| Compound | Symmetry | Method | Calculated energy band gap [eV] | measured |
|---|---|---|---|---|
| Ca2CdSb2 | Pnma | HSE06 | 0.77 | - |
| CuCoF6 | C2/m | r2SCAN+U | 1.61 | - |
| Cl3 Cs2 K1 | Cmcm | HSE06 | 6.08 | - |
| O3 Sc2 | R-3c | HSE06 | 6.04 | O3 Sc2 (Ia-3): band gap = 5.7 eV |
| Al1 C1 N1 Si1 | P3m1 | HSE06 | 4.42 | - |
| Ba3Ir4In4 | I-43m | r2SCAN | 0.00 | - |
| MoCrBH | P4/mbm | r2SCAN | 0.00 | - |
| Au4ICl7 | P1 | HSE06 | 1.71 | - |
| Ac4 Lu3 O12 Y1 | P-1 | DD-r2SCANH with spin-orbit coupling | 6.84 | - |
| F6 Na1 Rb2 Rh1 | Fm-3m | HSE06 | 4.49 | - |
| H4 Mn1 N2 | C2/c | r2SCAN+rVV10 | 2.25 | - |
| B2 Lu4 O9 | Cm | PBE0 | 5.55 | - |